Calculated properties

Task: estimate the HSE06 hybrid DFT result for Ti3Nd2O8Br2 (space group Pbcn) (remark: 4f levels left out).
Answer: calculated minimum direct energy gap 3.96 eV

Task: estimate the HSE06 hybrid DFT result for Sc2La2SrO7 (space group I4/mmm).
Answer: calculated minimum direct energy gap 5.11 eV, calculated density 5.55 g/cm3 and formation energy ΔEcp relative to the most competing phases 44 meV atom⁻¹

Task: estimate the HSE06 hybrid DFT result for MgK2GeSe4 (space group I-42m).
Answer: calculated minimum direct energy gap 2.97 eV and calculated Eg^SOC 2.80 eV

Task: estimate the HSE06 hybrid DFT result for Hf2(CN2)N2 (space group P-3m1).
Answer: calculated minimum direct energy gap 3.90 eV